r²SCAN gives a (100) film of TiCo2Al (about 9 Å thick (on the ordered crystal's own axes), with Ni for the outermost Al) (remark: doubtful) a spin polarisation near the Fermi level of -25.19 % and a largest spin moment on one atom of 1.471 μB. PBEsol gives the (010) surface plane of Au1 In1 Pd4 in C2/m (3.9 Å film) a work function of 5.00 eV. HSEsol gives FeCoSb4 in P2/m a density of states within about 0.2 eV of the Fermi level of 0.113 states/eV per atom, a spin polarisation near the Fermi level of 20.73 % and a largest spin moment on one atom of 1.294 μB. PBEsol predicts that Cu2 Hf1 Se3 in P21/m (remark: doubtful: the gap is so narrow that the bands may be inverted) has a hole mass (harmonic mean over directions) of 0.324 m_e.